VASP (PBEsol, Makov-Payne) gives neighboring Zr–vacancy pair in HfO2 (4-fold vacancy site, Δμ(O) = −3 eV) a depth of the first electron of 1.88 eV, a relaxation energy of the first electron of 1.08 eV, an optical depth of the first electron of 2.95 eV and a correlation energy U of 0.384 eV.